DFT results

| crystal | symmetry | case | method | result | observed |
|---|---|---|---|---|---|
| Tl3MoBrF5 | #8 | wavelength: 193 | HSE06 with independent particles | linear absorption coefficient at a wavelength of 193 nm from HSE06 hybrid-functional bands 61.13 per μm; HSE06 high-frequency dielectric constant in the independent-particle approximation 3.45; Abbe number from the HSE06 band structure 22.9 | - |
| MoO3 (molybdic anhydride) | #57 | wavelength: 193 | HSE06 with independent particles | linear absorption coefficient at a wavelength of 193 nm from HSE06 hybrid-functional bands 120.32 per μm; HSE06 high-frequency dielectric constant in the independent-particle approximation 5.18; Abbe number from the HSE06 band structure 16.2 | MoO3 (Pnma): electronic permittivity 5 (300 K, average over directions) |
| HfOS | P213 | wavelength: 193 | HSE06 with independent particles | linear absorption coefficient at a wavelength of 193 nm from HSE06 hybrid-functional bands 111.17 per μm; HSE06 high-frequency dielectric constant in the independent-particle approximation 5.96; Abbe number from the HSE06 band structure 23.4 | - |
| ZnAl2Te4 | I-4 | wavelength: 193 | HSE06 with independent particles | linear absorption coefficient at a wavelength of 193 nm from HSE06 hybrid-functional bands 155.85 per μm; HSE06 high-frequency dielectric constant in the independent-particle approximation 6.94 | - |
| Li2CoFeO4 | #166 | wavelength: 193 | HSE06 with independent particles | linear absorption coefficient at a wavelength of 193 nm from HSE06 hybrid-functional bands 63.77 per μm; HSE06 high-frequency dielectric constant in the independent-particle approximation 4.45; Abbe number from the HSE06 band structure 18.8 | - |
| BaLa2MnS5 | #140 | wavelength: 193 | HSE06 with independent particles | linear absorption coefficient at a wavelength of 193 nm from HSE06 hybrid-functional bands 117.42 per μm; HSE06 high-frequency dielectric constant in the independent-particle approximation 5.92 | - |
| β-tantalum oxide nitride | - | wavelength: 193 | HSE06 with independent particles | linear absorption coefficient at a wavelength of 193 nm from HSE06 hybrid-functional bands 71.01 per μm; HSE06 high-frequency dielectric constant in the independent-particle approximation 6.65; Abbe number from the HSE06 band structure 18.4 | - |
| LiPdF5 | C2/c | wavelength: 193 | HSE06 with independent particles | linear absorption coefficient at a wavelength of 193 nm from HSE06 hybrid-functional bands 73.28 per μm; HSE06 high-frequency dielectric constant in the independent-particle approximation 3.17 | - |